DFT results

Q: What does r2SCAN give for orthorhombic Ti2Si3S [Cmcm, no. 63]?
A: The area-weighted mean surface energy from the Wulff construction is 0.91 J m-2, the dominant facet family's share of the equilibrium crystal shape (ECS) area is 55 %, the flatness of the Wulff construction is 2.76, the elongation of the equilibrium crystal habit is 1.06, the sphericity of the Wulff shape is 0.78 and the E_f of a 5 nm nanoparticle is -0.666 eV per atom.

Task: estimate the r2SCAN result for NaTiW3Si8N16 [P-6m2].
Answer: area-weighted mean surface energy from the Wulff construction 0.69 J m-2, dominant facet family's share of the equilibrium crystal shape (ECS) area 81 %, flatness of the Wulff construction 8.5, elongation of the equilibrium crystal habit 1 and sphericity of the Wulff shape 0.48

Task: estimate the r2SCAN result for monoclinic Ti18S19 [Cm, no. 8].
Answer: area-weighted mean surface energy from the Wulff construction 1.02 J m-2, dominant facet family's share of the equilibrium crystal shape (ECS) area 51 %, flatness of the Wulff construction 1.95, elongation of the equilibrium crystal habit 1.22, sphericity of the Wulff shape 0.80 and E_f of a 5 nm nanoparticle -1.480 eV per atom

Q: What does r2SCAN give for monoclinic Al7O9 [C2/m, no. 12]?
A: The area-weighted mean surface energy from the Wulff construction is 0.32 J m-2, the dominant facet family's share of the equilibrium crystal shape (ECS) area is 85 % and the elongation of the equilibrium crystal habit is 1.1.

Task: estimate the r2SCAN+rVV10 result for orthorhombic K3TaSe4 [Pmn21, no. 31].
Answer: area-weighted mean surface energy from the Wulff construction 0.19 J m-2 and flatness of the Wulff construction 1.02

In the lab, In (I4/mmm) shows a mean surface energy of 0.6 J/m².
Q: What does r2SCAN+rVV10 give for hexagonal indium (In) [P-6m2, no. 187] (remark: with most of the surface rearranged)?
A: The area-weighted mean surface energy from the Wulff construction is 0.34 J m-2, the dominant facet family's share of the equilibrium crystal shape (ECS) area is 42 %, the flatness of the Wulff construction is 1.69, the elongation of the equilibrium crystal habit is 1, the sphericity of the Wulff shape is 0.87 and the E_f of a 5 nm nanoparticle is 0.125 eV per atom.

Q: What does r2SCAN+rVV10 give for orthorhombic KBaZnAlTe4 [I222, no. 23]?
A: The area-weighted mean surface energy from the Wulff construction is 0.43 J m-2, the dominant facet family's share of the equilibrium crystal shape (ECS) area is 45 %, the flatness of the Wulff construction is 1.03, the elongation of the equilibrium crystal habit is 1.15, the sphericity of the Wulff shape is 0.96 and the E_f of a 5 nm nanoparticle is -0.997 eV per atom.

Q: What does r2SCAN+rVV10 give for tetragonal Na2Er2Hg3 [I4/mmm, no. 139]?
A: The area-weighted mean surface energy from the Wulff construction is 0.50 J m-2, the dominant facet family's share of the equilibrium crystal shape (ECS) area is 60 %, the flatness of the Wulff construction is 3.19, the elongation of the equilibrium crystal habit is 1, the sphericity of the Wulff shape is 0.74 and the E_f of a 5 nm nanoparticle is -0.272 eV per atom.

Task: estimate the r2SCAN result for tetragonal V5Ge3 [I4/mcm, no. 140] (face: (0 0 1)).
Answer: area-weighted mean surface energy from the Wulff construction 1.93 J m-2, dominant facet family's share of the equilibrium crystal shape (ECS) area 26 %, flatness of the Wulff construction 1.17, elongation of the equilibrium crystal habit 1, sphericity of the Wulff shape 0.97 and E_f of a 5 nm nanoparticle -0.216 eV per atom

Q: What does r2SCAN give for monoclinic KTlIn6Ga4O16 [P2/m, no. 10]?
A: The area-weighted mean surface energy from the Wulff construction is 0.37 J m-2, the dominant facet family's share of the equilibrium crystal shape (ECS) area is 77 %, the flatness of the Wulff construction is 5.75, the elongation of the equilibrium crystal habit is 1.17, the sphericity of the Wulff shape is 0.54 and the E_f of a 5 nm nanoparticle is -1.773 eV per atom.

Task: estimate the r2SCAN result for NaY3Sc4Si3Te [P4/nmm].
Answer: area-weighted mean surface energy from the Wulff construction 0.44 J m-2, dominant facet family's share of the equilibrium crystal shape (ECS) area 72 %, flatness of the Wulff construction 4.93, elongation of the equilibrium crystal habit 1, sphericity of the Wulff shape 0.62 and E_f of a 5 nm nanoparticle -0.652 eV per atom

Q: What does r2SCAN+rVV10 give for Hf6Ge7Se7 [C2/m]?
A: The area-weighted mean surface energy from the Wulff construction is 0.72 J m-2, the dominant facet family's share of the equilibrium crystal shape (ECS) area is 60 %, the flatness of the Wulff construction is 2.96, the elongation of the equilibrium crystal habit is 1.03, the sphericity of the Wulff shape is 0.74 and the E_f of a 5 nm nanoparticle is -0.841 eV per atom.